First-principles data

We ran BEEF-vdW on barium iridium phosphide (BaIrP) (space group Cmce) (remark: doubtful: it includes the strain energy of another functional's geometry) and found that its E_f is -0.94 eV/atom.